Simulation summary

| Crystal | Space group | Method | Calculated energy gap [eV] |
|---|---|---|---|
| PdBiSn | No. 160 | MS-PBEl | 0.00 |